Simulation summary

## HfSiTe in P4/nmm, +1.5% uniaxial strain along [110]
PBE+D3(BJ) results
average strain perpendicular to the loading direction: -0.718 %

## BaSrHf2O6 in P4/mmm, +2% uniaxial strain along [110]
DFT (PBE) results
remark: doubtful: the cells may differ in a second way, such as a distortion that only some of them made, so their differences needn't come from the stated change
average strain perpendicular to the loading direction: -0.519 %

## 27R-SiC, +2.4% uniaxial strain along [1-100]
DFT (PBEsol) results
average strain perpendicular to the loading direction: -0.343 %

## BaNi2GeSn in I4mm, +2% uniaxial strain along [110]
DFT (PBE) results
average strain perpendicular to the loading direction: -0.826 %

## low quartz (SiO2), +2.25% uniaxial strain along [0001]
DFT (PBEsol) results
average strain perpendicular to the loading direction: -0.068 %

## Zr3Cu4Ge2 in P-62m, -1% uniaxial strain along [1-100]
DFT (PBEsol) results
average strain perpendicular to the loading direction: 0.310 %

## Mn2FeNi in P4/mmm, -2.25% uniaxial strain along [110]
DFT (PBE) results
average strain perpendicular to the loading direction: 0.685 %

## rhombohedral Sb, +1% uniaxial strain along [11-20]
DFT (PBEsol) results
average strain perpendicular to the loading direction: -0.370 %

## HgBa2CuO4 in P4/mmm, +1% uniaxial strain along [100]
DFT (PBEsol) results
remark: doubtful
average strain perpendicular to the loading direction: -0.323 %

## TaMoS2Te2 in P-6m2, -0.8% uniaxial strain along [0001]
rev-vdW-DF2 results
average strain perpendicular to the loading direction: 0.092 %

## NiSe in P42/mmc, +3% uniaxial strain along [001]
r2SCAN meta-GGA results
average strain perpendicular to the loading direction: -1.355 %

## ZrW2MoN4 in P3m1, +1% uniaxial strain along [11-20]
r2SCAN meta-GGA results
average strain perpendicular to the loading direction: -0.245 %

## TiCoSi in P-62m, -1% uniaxial strain along [1-100]
DFT (PBE) results
average strain perpendicular to the loading direction: 0.286 %

## SnGe in I-4m2, +1% uniaxial strain along [110]
DFT (PBEsol) results
average strain perpendicular to the loading direction: -0.232 %

## KHgSb in P6_3/mmc, -3% uniaxial strain along [1-100]
DFT (PBEsol) results
average strain perpendicular to the loading direction: 1.237 %

## hexagonal Ge2Sb2Te5, -0.5% uniaxial strain along [1-100]
rev-vdW-DF2 results
average strain perpendicular to the loading direction: 0.158 %

## SrAg4AsSb in R3m, -0.8% uniaxial strain along [0001]
DFT (PBEsol) results
average strain perpendicular to the loading direction: 0.141 %

## Ga2O3 in R-3, +2.4% uniaxial strain along [0001]
DFT (PBEsol) results
average strain perpendicular to the loading direction: -0.372 %

## SnGeSi4 in P3m1, +0.75% uniaxial strain along [1-100]
DFT (PBE) results
average strain perpendicular to the loading direction: -0.146 %

## Ge3Si3N8 in P-6, +2% uniaxial strain along [0001]
DFT (PBEsol) results
average strain perpendicular to the loading direction: -0.395 %

## BiSbTe2 in P3m1, -1.2% uniaxial strain along [1-100]
PBE+D3(BJ) results
average strain perpendicular to the loading direction: 0.391 %

## HfZrN2 in P-6m2, -2.25% uniaxial strain along [1-100]
DFT (PBEsol) results
average strain perpendicular to the loading direction: 0.516 %

## V5B2Si T2 phase, -1% uniaxial strain along [110]
r2SCAN meta-GGA results
average strain perpendicular to the loading direction: 0.222 %

## wurtzite GaN in P63mc, -1.2% uniaxial strain along [1-100]
DFT (PBEsol) results
average strain perpendicular to the loading direction: 0.297 %

## RbLi4La in P6/mmm, -1% uniaxial strain along [0001]
DFT (PBEsol) results
average strain perpendicular to the loading direction: 0.176 %

## HfSSe in P3m1, +4.5% uniaxial strain along [0001]
PBE+D3(BJ) results
average strain perpendicular to the loading direction: -0.147 %

## TaMoS3Se in P3m1, -1% uniaxial strain along [1-100]
rev-vdW-DF2 results
average strain perpendicular to the loading direction: 0.221 %

## AuCuSn2 in P-3m1, +1.2% uniaxial strain along [0001]
DFT (PBEsol) results
remark: doubtful
average strain perpendicular to the loading direction: -0.369 %

## GaAlCO in P3m1, +3.6% uniaxial strain along [0001]
DFT (PBEsol) results
average strain perpendicular to the loading direction: -0.682 %

## Si7C in P3m1, -0.8% uniaxial strain along [11-20]
DFT (PBE) results
average strain perpendicular to the loading direction: 0.180 %

## Ge3Si5C5Sn3 in P3m1, -1% uniaxial strain along [1-100]
rev-vdW-DF2 results
average strain perpendicular to the loading direction: 0.244 %

## AlB2-type VB2, +0.8% uniaxial strain along [1-100]
DFT (PBE) results
average strain perpendicular to the loading direction: -0.143 %